First-principles data

1. W2NbMoGe2Si6 [Pm], -1% biaxial strain in the (001) plane: PBE DOS within ~0.4 eV of E_F 0.232 states/eV per atom
2. HfWN2 [P-6m2], at 2 GPa: PBEsol DOS within ~0.2 eV of E_F 0.309 states/eV per atom, average band velocity magnitude at E_F 2.859 10⁵ m/s
3. rock-salt germanium monosulfide [Fm-3m]: r2SCAN longitudinal sound speed in the polycrystalline material 5.608 km s⁻¹, polycrystalline shear wave velocity 3.475 km s⁻¹, Debye temperature from elastic constants 423.5 K
4. HfTiNbN3 [I4mm]: PBEsol DOS within ~0.2 eV of E_F 0.381 states/eV per atom
5. MgZnO2 [I4_1/amd], +1% uniaxial strain along [100]: PBEsol volume 10 Å3/atom
6. Li3PS2Se2 [P-42_1m], Cmm2 order with 29% unlike pairs: PBE (remark: doubtful: the cells may differ in a second way, such as a distortion that only some of them made, so their differences needn't come from the stated change) energy relative to the Fmm2 ordering -21.26 meV/atom
7. IrAl5Cu [P-6m2], +1.5% biaxial strain in the (0001) plane: PBE DOS within ~0.4 eV of E_F 0.404 states/eV per atom, ⟨σ_∥⟩ (tension positive) 1.998 GPa
8. indium monotelluride (InTe), 2D sheet, -1% biaxial strain in its plane: PBE0@PBE valence band maximum below the vacuum level 6.2 eV